| Formula | Symmetry | Theory | Result |
|---|---|---|---|
| rhombohedral Br8MgPb3 | R-3m, no. 166 | r2SCAN+rVV10 | theoretical band gap E_g 3.18 eV |
| monoclinic AlCsP2S6Te | C2, no. 5 | r2SCAN+rVV10 | ΔE_f -0.69 eV atom⁻¹ |
| triclinic C8H20N22O6 | P-1, no. 2 | HSE | theoretical band gap E_g 4.02 eV |
| rhombohedral NdRbSe2 | R-3m, no. 166 | r2SCAN+rVV10 shifted to the HSE06 gap | real part of the refractive index at 589 nm with the electric field perpendicular to c 2.48; n (E ∥ c, λ = 589 nm) 2.31 |
| NaCdSe | P-1 | r2SCAN+rVV10 | effective hole mass 13° away from the [1−1−1] direction 0.22 m₀; effective hole mass 13° away from the [1−11] direction 3.2 m₀; effective hole mass 20° away from the [11−1] direction 3.9 m₀ |
| orthorhombic Cu6PdZn2 | Immm, no. 71 | r²SCAN | volume per atom 12.3 Å3/atom |
| monoclinic Br4Cl4Ga2Mn | C2/m, no. 12 | r2SCAN+U+rVV10 | electron density-of-states effective mass 0.56 m₀; N_C (300 K) 1e+19 per cm³; energy separation to the next conduction band of the same spin 0.47 eV; effective hole mass 4.8 m₀; m_dh* 5.7 m₀; effective DOS N_v (T = 300 K) 3.4e+20 per cm³ |
| orthorhombic In5La4S13 | Pbam, no. 55 | r²SCAN | n(La 5d) per atom summed over filled states 1.7; n(La 4f) per atom summed over filled states 0.2; occupied La 4f band center relative to the Fermi level -3.22 eV; n(In 5s) per atom summed over filled states 1.0; occupied In 5s band center relative to the Fermi level -7.32 eV; n(In 5p) per atom summed over filled states 1.5 |